Computed values

compound & case & theory & remark & lowest segregation energy relative to the same kind of site in bulk Al₃Sc (negative if bound) [eV] \\
\hline
S on the Al site at the Σ3 (112)[11̄0] symmetric tilt GB in L1_2 Al₃Sc & solute coverage 0.61 atoms/nm² & r²SCAN & not checked against measurements & -1.53 \\